{"compound": "t-phase HfO2 (space group P42/nmc) with 3.12 cation% Mg and 6.25 cation% Ta", "system": "zero stress, one Hf29Ta2MgO64 special quasirandom structure (SQS)", "method": "r2SCAN+rVV10", "remark": "not checked against measurements; the tetragonal cell is distorted, and is tetragonal only on average", "calculated electronic band gap (counting any defect levels) [eV]": 4.42}
{"compound": "layered hexagonal (held flat) GaN with Mg on 16.7% of the cation sites and Si on 16.7% of the cation sites", "system": "clamped to the wurtzite phase's (0001) plane at -2% biaxial strain, one quasi-random Ga32Mg8Si8N48 cell", "method": "HSE06 on r2SCAN+rVV10 geometries", "remark": "this method missed its lab check", "calculated electronic band gap (counting any defect levels) [eV]": 2.89}
{"compound": "cubic zinc-blende AlN with 12.5% of the cations substituted by Ga and 12.5% by Lu", "system": "zero stress, one Al36Ga6Lu6N48 special quasirandom structure (SQS)", "method": "r²SCAN", "remark": "the same calculation in HSE06 missed its lab check", "calculated electronic band gap (counting any defect levels) [eV]": 3.63}
{"compound": "vacancy-compensated Ho-doped HfO2 (monoclinic, P21/c) with 12.5% Ho on cation sites and 3.12% vacancies on O sites", "system": "zero stress, one Hf28Ho4O62 special quasirandom structure (SQS)", "method": "HSE06 on r2SCAN+rVV10 geometries", "remark": "not checked against measurements; 4f levels left out", "calculated electronic band gap (counting any defect levels) [eV]": 5.29}
{"compound": "tetragonal (P42/nmc) HfO2 with uncompensated O vacancies on 3.12% of the O sites", "system": "coherent with the polar phase's (111) plane at +2% biaxial strain, in its own energetically preferred orientation, Hf32O62 simulation cell", "method": "HSE06 on r2SCAN+rVV10 geometries", "remark": "not checked against measurements; the tetragonal cell is distorted, and is tetragonal only on average", "calculated electronic band gap (counting any defect levels) [eV]": 2.08}
{"compound": "La-doped Pbcn HfO2 (6.25 cat.% La) with compensating O vacancies on 1.56% of O sites", "system": "Hf30La2O63 SQS supercell, one configuration, matched to the polar phase's (001) plane at -3% biaxial strain, own lowest-energy orientation", "method": "PBEsol", "remark": "not checked against measurements", "calculated electronic band gap (counting any defect levels) [eV]": 3.41}
{"compound": "antipolar orthorhombic (Pbca) HfO2 with Si on 6.25% of the cation sites and Ti on 6.25% of the cation sites", "system": "stress-free, one quasi-random Hf28Si2Ti2O64 cell", "method": "LDA", "remark": "not checked against measurements", "calculated electronic band gap (counting any defect levels) [eV]": 2.82}
{"compound": "α-In2Se3-structured bilayer In2S3 with cation coordination 6-4-4-6 and site sequence AcBbA BcCaB from bottom to top", "system": "4 GPa out-of-plane compression, bottom-to-top site notation, anions capitalized", "method": "rev-vdW-DF2", "remark": "not checked against measurements; a layer's own planes slip at some shifts, so it may keep its form only by symmetry", "calculated electronic band gap [eV]": 0.93}
{"compound": "wurtzite AlN with 33.3% Y on the cation sublattice", "system": "ε = +2% (biaxial), (0001) film, Al32Y16N48 SQS supercell, collective wurtzite-to-wurtzite inversion via the layered-hexagonal geometry", "method": "HSE06 on r2SCAN+rVV10 geometries", "calculated electronic band gap (at the transition state) [eV]": 2.53}
{"compound": "anatase TiO2 supercell of 16 formula units with 1 W substituting for Ti and 2 N for O", "system": "most stable configuration found, stress-free, Pm symmetry", "method": "r2SCAN+rVV10", "remark": "not checked against measurements", "calculated electronic band gap [eV]": 2.15}
{"compound": "Sc/P co-substituted HfO2 (monoclinic, P21/c) with cation fractions of 6.25% and 6.25%, respectively", "system": "zero stress, one Hf28Sc2P2O64 special quasirandom structure (SQS)", "method": "HSE06", "remark": "not checked against measurements", "calculated electronic band gap (counting any defect levels) [eV]": 5.62}
{"compound": "(Li, Si) co-doped layered hexagonal GaN with 12.5% Li and 25% Si on the cation sites, layers held flat", "system": "zero stress, one Ga30Si12Li6N48 special quasirandom structure (SQS)", "method": "HSE06 on r2SCAN+rVV10 geometries", "remark": "this method missed its lab check", "calculated electronic band gap (counting any defect levels) [eV]": 2.84}
{"compound": "Ba-substituted polar orthorhombic Hf0.5Zr0.5O2 with Ba on 6.25% of cation sites and 3.12% of the O sites vacant to compensate it", "system": "(001) film, 0% biaxial strain, Hf15Zr15Ba2O62 SQS cell, homogeneous polarization switching via Pbcm with O crossing the cation planes", "method": "HSE06 on r2SCAN+rVV10 geometries", "calculated electronic band gap (at the transition state) [eV]": 5.10}
{"compound": "rock-salt ZnO co-doped with 8.33 at.% Li and 8.33 at.% B (cation basis)", "system": "zero stress, one Zn40Li4B4O48 special quasirandom structure (SQS)", "method": "r2SCAN+rVV10", "remark": "the same calculation in HSE06 missed its lab check", "calculated electronic band gap (counting any defect levels) [eV]": 1.86}
{"compound": "NbOI2 monolayer (NbOI2 structure type)", "system": "+4% strain along the halide-bridged axis only, chain axis clamped, geometry relaxed from a polar starting point", "method": "HSE06 on r2SCAN+rVV10 geometries", "remark": "not checked against measurements", "calculated electronic band gap [eV]": 1.67}
{"compound": "tetragonal (P42/nmc) HfO2 with Y on 12.5% of the cation sites and compensating vacancies on 3.12% of the O sites", "system": "clamped to the polar phase's (111) plane at -2% biaxial strain, in its own lowest orientation, one quasi-random Hf28Y4O62 cell", "method": "LDA", "remark": "not checked against measurements; the tetragonal cell is distorted, and is tetragonal only on average", "calculated electronic band gap (counting any defect levels) [eV]": 4.28}
{"compound": "rock-salt Al0.75Sc0.25N co-doped with 4.17 at.% Zn and 4.17 at.% Zr (cation basis)", "system": "zero stress, one Al32Sc12Zr2Zn2N48 special quasirandom structure (SQS)", "method": "HSE06 on r2SCAN+rVV10 geometries", "remark": "this method missed its lab check", "calculated electronic band gap (counting any defect levels) [eV]": 2.66}
{"compound": "AlN (wurtzite), Hf content 6.25% of cation sites, compensating cation vacancies 2.08% of cation sites", "system": "ε = -1% (biaxial), (0001) film, Al44Hf3N48 SQS supercell, collective wurtzite-to-wurtzite inversion via the layered-hexagonal geometry", "method": "HSE06 on r2SCAN+rVV10 geometries", "calculated electronic band gap (at the transition state) [eV]": 3.91}
{"compound": "P42/nmc-phase Hf0.5Zr0.5O2 with 3.12% Si cation substitution and uncompensated vacancies on 3.12% of the O sites", "system": "zero stress, one Zr16Hf15SiO62 special quasirandom structure (SQS)", "method": "HSE06 on r2SCAN+rVV10 geometries", "remark": "not checked against measurements", "calculated electronic band gap (counting any defect levels) [eV]": 1.62}
{"compound": "Ti-doped m-HfO2 (P21/c), 12.5 cat% Ti", "system": "Hf28Ti4O64 SQS supercell, one configuration, matched to the polar phase's (001) plane at +2% biaxial strain, own lowest-energy orientation", "method": "HSE06 on r2SCAN+rVV10 geometries", "remark": "not checked against measurements", "calculated electronic band gap (counting any defect levels) [eV]": 4.58}
{"compound": "zb-Zn0.67Mg0.33O:Si with Si on 2.08% of cation sites and compensating cation vacancies on 2.08%", "system": "zero stress, one Zn30Mg16SiO48 special quasirandom structure (SQS)", "method": "HSE06 on r2SCAN+rVV10 geometries", "remark": "this method missed its lab check", "calculated electronic band gap (counting any defect levels) [eV]": 2.76}
{"compound": "perovskite modification of KNbO3", "system": "Cm phase under +2% (111) epitaxial strain", "method": "HSE06 on r2SCAN+rVV10 geometries", "remark": "not checked against measurements", "calculated electronic band gap [eV]": 3.75}
{"compound": "rock-salt Al0.75Sc0.25N co-doped with 8.33 at.% Zn and 8.33 at.% Zr (cation basis)", "system": "zero stress, one Al28Sc12Zr4Zn4N48 special quasirandom structure (SQS)", "method": "r2SCAN+rVV10", "remark": "the same calculation in HSE06 missed its lab check", "calculated electronic band gap (counting any defect levels) [eV]": 0.81}
{"compound": "t-phase HfO2 (space group P42/nmc) with 6.25 cation% Sc and 3.12 cation% Mo", "system": "zero stress, one Hf29Sc2MoO64 special quasirandom structure (SQS)", "method": "HSE06 on r2SCAN+rVV10 geometries", "remark": "not checked against measurements", "calculated electronic band gap (counting any defect levels) [eV]": 3.60}
{"compound": "a (101) superlattice of rutile TiO2 and HfO2", "system": "1 and 3 cation planes in turn, stress-free, space group Pc", "method": "PBEsol", "remark": "not checked against measurements", "calculated electronic band gap [eV]": 2.71}
{"compound": "layered hexagonal (held flat) AlN with Ca on 25% of the cation sites and Ge on 25% of the cation sites", "system": "stress-free, one quasi-random Al24Ca12Ge12N48 cell", "method": "HSE06 on r2SCAN+rVV10 geometries", "remark": "this method missed its lab check", "calculated electronic band gap (counting any defect levels) [eV]": 2.08}
{"compound": "Mg-Mo co-doped wurtzite AlN with 37.5% Mg and 12.5% Mo on the cation sites", "system": "stress-free, one Al24Mg18Mo6N48 SQS, most favourable unconstrained ferroelectric reversal path identified in a cell of 48 f.u.", "method": "HSE06 on r2SCAN+rVV10 geometries", "remark": "an electronic state is unsure; a structure has almost no gap, so the k-mesh may be too coarse; the saddle is unconfirmed; a structure wasn't relaxed in its final electronic state", "calculated electronic band gap (at the transition state) [eV]": 0.53}
{"compound": "Ca-Sn co-doped wurtzite GaN with 25% Ca and 25% Sn on the cation sites", "system": "stress-free, one Ga24Ca12Sn12N48 SQS, most favourable unconstrained ferroelectric reversal path identified in a cell of 48 f.u.", "method": "HSE06 on r2SCAN+rVV10 geometries", "calculated electronic band gap (at the transition state) [eV]": 1.24}
{"compound": "Mg-substituted polar orthorhombic ZrO2 with Mg on 6.25% of cation sites and 3.12% of the O sites vacant to compensate it", "system": "Zr30Mg2O62 SQS supercell, one configuration, matched to the polar phase's (111) plane at +2% biaxial strain, own lowest-energy orientation", "method": "HSE06 on r2SCAN+rVV10 geometries", "remark": "not checked against measurements; the best-oriented polar phase is strongly distorted", "calculated electronic band gap (counting any defect levels) [eV]": 5.34}
{"compound": "titanium-doped ZrO2, antipolar orthorhombic phase (Pbca), dopant concentration 12.5% of cation sites", "system": "Zr28Ti4O64 SQS supercell, one configuration, matched to the polar phase's (111) plane at -2% biaxial strain, own lowest-energy orientation", "method": "HSE06 on r2SCAN+rVV10 geometries", "remark": "not checked against measurements", "calculated electronic band gap (counting any defect levels) [eV]": 4.66}
{"compound": "wurtzite-phase Al0.67Sc0.33N in which 2.08% of the anions are replaced by carbon and 2.08% by oxygen", "system": "stress-free, one Al32Sc16CN46O SQS, most favourable unconstrained ferroelectric reversal path identified in a cell of 48 f.u.", "method": "HSE06 on r2SCAN+rVV10 geometries", "calculated electronic band gap (at the transition state) [eV]": 3.68}
{"compound": "Zn-Ge co-doped wurtzite GaN with 25% Zn and 25% Ge on the cation sites", "system": "stress-free, one Ga24Zn12Ge12N48 SQS, most favourable unconstrained ferroelectric reversal path identified in a cell of 48 f.u.", "method": "HSE06 on r2SCAN+rVV10 geometries", "calculated electronic band gap (at the transition state) [eV]": 1.96}